{"compound": "Si-N hydrolysis at SiF₂-NH in the silicon nitride model ring SiF₂NH(SiH₂NH)₃ (aq)", "system": "in neat water with 3 additional explicit waters, associative route", "method": "r2SCAN-D4/SMD//B3LYP-D4", "remark": "this method missed its lab check; the change with temperature is unreliable; ωB97M-V's Si-N barriers are far below those from measured etch rates", "log10 of the Eyring rate per bond in s⁻¹ (80 °C, in pure water)": 6.0, "log10 of the Eyring rate per bond in s⁻¹ (160 °C, in pure water)": 5.7}
{"compound": "hydroxylated monoclinic HfO2(001), with 7.6 bridging OH per nm²", "system": "reaction O-H* + TiCl4 → O-TiCl3* + HCl (first ligand exchange), 1.06 nm² cell", "method": "r2SCAN+rVV10", "length of the new Ti-O bond in the product [Å]": 1.81}
{"compound": "solid Zn(C8H14NO)2 (C8H14NO has SMILES CCCN=C(C)C=C(C)[O-])", "system": "molecular lattice, space group C2, primitive-cell Z = 2", "method": "r2SCAN-D4//rev-vdW-DF2", "remark": "the same calculation in rev-vdW-DF2 missed its lab check on differences between like compounds", "sublimation enthalpy at 298 K [kJ/mol]": 129.3}
{"compound": "amorphous indium zinc oxide with an atomic In:Zn ratio of 1:3", "system": "Zn atom (bonded to 4 O; 3.68 Å from the defect) at an O vacancy (charge +2; the missing O was bonded to 2 In and 2 Zn; nearest metals In at 2.4 Å, In at 2.5 Å, Zn at 2.5 Å, Zn at 2.9 Å and Zn at 2.9 Å)", "method": "LAK on r2SCAN geometries", "remark": "such values missed their lab check; a learned potential made the glass; the sign means little, as η is near 1", "quadrupole coupling C_Q of ⁶⁷Zn [MHz]": 10.9}